First-principles data

We ran r2SCAN meta-GGA on CaPd3O4(111) surface (Pm-3n, #223) and found that its surface energy γ is 1.6 J/m2.

We ran r²SCAN+rVV10 on Sc3MgAu4(01-15) surface (R-3m, #166) and found that its surface energy γ is 1.5 J/m2.

We ran r2SCAN meta-GGA on Sr4Cd3Si5(0001) surface (P63/mmc, #194) and found that its surface energy γ is 0.9 J/m2.

When BaZn(110) surface (Pm-3m, #221) is calculated with r2SCAN meta-GGA, the surface energy γ is 0.5 J/m2.